First-principles data

According to PBEsol, germanium monotelluride (R3m, No. 160) (polar rhombohedral structure, in uniaxial strain normal to (10-10), lateral lattice held) (remark: not checked against measurements; the functionals may not fail in the same way; the crystal gives way abruptly) has a theoretical strength in uniaxial strain, taken at the first true-stress peak of 1.24 GPa and a critical engineering strain εc at peak tensile stress of 1.65 %.
At the PBEsol level, cobalt (P6_3/mmc, No. 194) (in uniaxial strain normal to (11-20), lateral lattice held) (remark: not checked against measurements; the functionals may not fail in the same way; in PBEsol an instability sets in before the peak) shows a theoretical strength in uniaxial strain, taken at the first true-stress peak of 34.7 GPa, a critical engineering strain εc at peak tensile stress of 54 % and an ideal-strength-to-longitudinal-modulus ratio (σ_ideal/M) of 0.083.
At the RPBE level, TiAl (P4/mmm) (L10 structure, in uniaxial strain normal to (110), lateral lattice held) (remark: not checked against measurements; in r2SCAN an instability sets in before the peak) shows a theoretical strength in uniaxial strain, taken at the first true-stress peak of 18.1 GPa and a critical engineering strain εc at peak tensile stress of 24 %.
According to PBEsol, RuSi (Pm-3m) (in uniaxial strain normal to (100), lateral lattice held) (remark: not checked against measurements; in r2SCAN an instability sets in before the peak) has a theoretical strength in uniaxial strain, taken at the first true-stress peak of 48.8 GPa and a critical engineering strain εc at peak tensile stress of 42 %.